Simulation summary

compound, symmetry, system, method, remark, result
a 6-atom Sb cluster on bare GaN(10-10), -, "lowest form found, unreacted with the surface", r2SCAN+rVV10, "this method missed its lab check; a larger cell may hold a lower, longer shape", "average adatom–adatom binding energy per atom of the cluster, isolated-adatom reference (positive = attractive) 0.92 eV; energy to remove one atom from the cluster as an isolated adatom 0.65 eV; E_bind per atom, free-atom reference (positive = stable) 3.29 eV; energy cost of dividing into two surface-bound clusters with 4 and 2 atoms 0.30 eV; energy cost of dividing into two surface-bound clusters with 3 and 3 atoms 1.61 eV"
rhombohedral AlF3, -, Al-site Ta, HSE06, -, "shortest Ta–F bond length, q = -1 1.90 Å; off-center displacement of Ta (charge state -1) 0.59 Å; shortest Ta–F bond length, q = -2 1.98 Å; off-center displacement of Ta (charge state -2) 0.60 Å"
t-phase ZrO2 (space group P42/nmc) with 3.12 cation% La and 3.12 cation% Ta, -, "cell and ions relaxed to zero stress, single Zr30LaTaO64 SQS cell", r2SCAN+rVV10, this method missed its lab check, mean static dielectric constant at fixed strain 56.6; lowest principal static κ at fixed strain 19.6; intermediate principal component of the static permittivity tensor (clamped) 66.9; largest principal static ε_r at constant strain 83.1
"ZrO2 (polar orthorhombic, No. 29) doped with Sc and Ta on 3.12% and 3.12% of the cation sites respectively", -, "stress-free, one Zr30ScTaO64 SQS, monodomain, 1 = long axis, 3 = polarization direction with fluorite as the nonpolar reference", r2SCAN+rVV10, not checked against measurements, stiffness matrix element C11 374 GPa; stiffness matrix element C22 387 GPa; stiffness matrix element C33 375 GPa; stiffness matrix element C23 125 GPa; stiffness matrix element C13 109 GPa; stiffness matrix element C12 145 GPa
amorphous InGaZnO4 (cooled at 3 K/ps), -, "Ga atom (bonded to 5 O; 3.76 Å from the defect) at interstitial H (charge -1; as a hydroxyl; nearest metals Ga at 2.4 Å, Zn at 2.5 Å, Ga at 2.5 Å, Zn at 2.7 Å and Zn at 2.8 Å)", LAK on r2SCAN geometries, "such values missed their lab check; a learned potential made the glass; it may ionize in a larger cell; metals trap two of the electrons, and in HSE06 such forms are almost never as stable as charge +1; includes a lasting rearrangement of the glass", C_Q (e²qQ/h) of ⁷¹Ga -9.8 MHz
HfF4(100) facet, -, "reaction Hf(acac)4* → Hf vacancy + Hf(acac)4(g) at a top Hf atom (originally bonded to 6 F), 1.52 nm² surface cell", HSE06-D3(BJ)//r2SCAN+rVV10, not checked against measurements; a state may be metastable; crowded by its periodic images, desorption energy (E_des) of the etch product 3.12 eV
gaseous Mo(NtBu)(NMe2)2⁻, -, anion of: (tert-butylimido)bis(dimethylamido)molybdenum, ωB97M-V//ωB97X-D3(BJ), -, spin multiplicity of the lowest electronic state 2
Ru-Al compound RuAl, #221, "isolated 0.63 nm thick (110) slab, 3-atomic-layer slab, ordered N adsorption on the top side at a coverage of 7.9 × 10¹⁴ atoms/cm², conduction along [1-10] at 300 K", r²SCAN, not checked against measurements, "ballistic conductance per unit width G/W 3.25 G₀/nm; Sharvin conductance per unit area 0.398 ×10¹⁵ S/m²; Sharvin conductance per unit area relative to the bulk value 0.292; relative conductivity σ/σ_bulk (constant-τ approximation, same τ for both) 0.157; ballistic conductance relative to the clean film along the same crystal direction 0.464"
HBr adsorbed on the hydrogen-terminated Si0.5Ge0.5(100) surface with a (2×1) dimer reconstruction and a single H on each dimer atom, -, associative (non-dissociative) adsorption at 0.82 nm⁻², r2SCAN+rVV10, one random arrangement of the alloy, "E_def,surf 0.01 eV; deformation energy of the adsorbate 0.00 eV; interaction energy of adsorbate and substrate frozen in their adsorbed geometries -0.21 eV; nonlocal correlation contribution to the adsorption energy (dispersion) -0.13 eV; change in zero-point energy upon adsorption 0.02 eV; highest-frequency harmonic mode of the adsorbate 2433 1/cm"
gaseous SiH3(SiMe3), -, -, PBE0-D3(BJ), -, "total dipole moment 1.29 D; highest occupied molecular orbital eigenvalue, ε_HOMO -7.51 eV; theoretical frontier orbital energy gap 7.21 eV; ZPE correction to the electronic energy 355.3 kJ mol⁻¹; S° at T = 298 K 391 J/(mol K); calculated harmonic wavenumber of the strongest IR absorption band 840 1/cm"
single O atom on pristine freestanding graphene, -, -, transition-state theory on HSE06-D3(BJ) on r2SCAN+rVV10 geometries, "not checked against measurements; bonds of the sheet break open; the atom probably desorbs more easily than it passes; rough, by a factor of ten or more; no tunnelling", "lg(k_cross/s⁻¹) for the barrier through the sheet (from the landing site, 25 °C) -76.4; lg(k_cross/s⁻¹) for the barrier through the sheet (from the landing site, 400 °C) -26.6"
CaF2, Fm-3m, Si on Ca's site, HSE06, a charge may not be stable; the host's gap may be too narrow, transition level ε(3-/4-) measured from the VBM 9.31 eV; transition level ε(3-/4-) measured down from the CBM 0.13 eV
amorphous In-Ga-Zn oxide (In:Ga:Zn = 2:1:1), -, metal with a share of the trapped electrons at an O vacancy holding one H (charge -1; with two electrons trapped on metals), r2SCAN ΔSCF, not checked against measurements; a learned potential made the glass; some sites may ionize in a larger cell; some sites aren't minima in HSE06; some sites include a lasting rearrangement of the glass; most sites are probably less stable than at charge +1, 1-standard-deviation spread of the Ga 2p XPS chemical shift over the 7 sites at which that atom is gallium 0.36 eV
amorphous In-Ga-Zn oxide (In:Ga:Zn = 1:1:4), -, "Zn atom (bonded to 4 O; 3.59 Å from the defect) at an O vacancy (charge +2; the missing O was bonded to 1 In, 1 Ga and 1 Zn; nearest metals In at 2.3 Å, Zn at 2.5 Å, Ga at 2.7 Å, In at 3.4 Å and In at 3.5 Å)", r²SCAN, such values missed their lab check; a learned potential made the glass, ⁶⁷Zn C_Q 24.8 MHz; asymmetry η_Q of the quadrupole coupling tensor 0.42
wurtzite-type GaN(0001) capacitor with Si-terminated CoSi2(111) electrodes at zero bias, -, "8 cation planes thick, fluorite-type CoSi2 strained to fit the film, abrupt single-domain model, planes counted from the interface that the polarization points away from", r2SCAN+rVV10, not checked against measurements; an electrode reconstructed, DOS(E_F) of cation plane 1 0.010 per eV per cation; DOS(E_F) of cation plane 2 0.0010 per eV per cation; DOS(E_F) of cation plane 3 0.00019 per eV per cation; DOS(E_F) of cation plane 4 6.3e-05 per eV per cation; DOS(E_F) of cation plane 5 0.00025 per eV per cation; DOS(E_F) of cation plane 6 0.0014 per eV per cation
"Ge–Se pair (neutral atoms, isolated)", -, lowest-energy electronic state found, scalar-relativistic r2SCAN, -, ε_HOMO(R = 1.2 Å) -4.65 eV; ε_HOMO(R = 1.3 Å) -5.07 eV; ε_HOMO(R = 1.4 Å) -5.45 eV; ε_HOMO(R = 1.5 Å) -5.79 eV; ε_HOMO(R = 1.6 Å) -6.08 eV; ε_HOMO(R = 1.8 Å) -6.54 eV
[TiO(C2H5NO2)(H2O)4]2+ = [Ti(C2H5NO2)(OH)3(H2O)2]+ + H+ (aqueous), -, "ligand, in any protonation state: glycinate", r2SCAN-D4/SMD//B3LYP-D4 with 12 explicit outer waters, the same calculation in ωB97M-V/SMD missed its lab check; the method's mean absolute error on like measurements is 2.6 log units, pKa (25 °C) 1.1
vacant O site near the boundary between non-crystalline Al2O3 and non-crystalline InGa3Zn2O8, -, "0.4 Å from interface 2 in a-Al2O3, coordinated by 2 Al, 1 Ga and 1 In", HISS, one site in one model; a metastable level in HSE06; a nearby site is lower; a lower state of another sort isn't counted; the same calculation in HSE06 missed its lab check, "ε(+1/0) − E_VBM, a-InGa3Zn2O8 3.34 eV"
"ordinary Si-O bond in the near-interface region of a-SiO2 on a-InGaZnO4, model 2", -, "2.1 Å into the amorphous SiO2 from interface 1, total charge 0, reaction: Si-O + H2 → Si-H + H-O", r²SCAN, one path at one site in one model; may include a change elsewhere in the stack; not checked against measurements, "E_TS − E(site⁰) − E(H2, gas) 2.64 eV; FS energy referenced to the separated reactants, neutral site and gas-phase H2 1.69 eV"
oxidative addition Pt(CH3)2(CO)(g) + NH3(g) → PtH(CH3)2(NH2)(CO)(g), -, -, ωB97X-D3(BJ), -, entropy change from separated reactants to the transition state on the singlet potential energy surface at 298 K and 1 bar -156.3 J/(mol K); ZPVE term in the enthalpy barrier for the singlet channel with respect to infinitely separated reactants -0.8 kJ mol⁻¹
Hf-doped W(100) (one substitutional Hf in the topmost layer), -, -, RPBE on rescaled rev-vdW-DF2 geometries, the same calculation in rev-vdW-DF2 missed its lab check on pure metals, Hf_W defect formation energy with chemical potentials from solid Hf and solid W -1.41 eV; E_segr from a like site at 4.6 Å depth to this site (negative if exothermic) -1.65 eV
"In-Ga-Zn oxide (amorphous, 5:1:6 metal atomic ratio)", -, "In atom (neighbours O at 2.07, 2.09, 2.11, 2.12 and 2.19 Å; nearest metal Zn at 3.06 Å), defect-free, melt-quenched sample 3", r2SCAN ΔSCF, not checked against measurements; a learned potential made the glass, In 3d core-level binding energy shift relative to the In average in the defect-free film -0.38 eV
"N2H4 adsorbed on TiN(111), with a full layer of NH in the places of the next N", -, "coverage 1.08 per nm², intact", r2SCAN+rVV10, an idealized termination, "E_def,surf 0.05 eV; deformation energy of the adsorbate 0.00 eV; interaction energy of adsorbate and substrate frozen in their adsorbed geometries -0.43 eV; nonlocal correlation contribution to the adsorption energy (dispersion) -0.17 eV; change in zero-point energy upon adsorption 0.04 eV; highest-frequency harmonic mode of the adsorbate 3545 1/cm"
Ni-Al compound Ni3Al, #221, "interstitial H atom, most favorable position, H 6-fold coordinated by Ni, with respect to H in gaseous H2", r²SCAN, "not checked against measurements; run without spin, though r2SCAN would give the crystal moments", solution energy E_sol excluding zero-point energy -0.47 eV; solution energy E_sol including zero-point energy -0.45 eV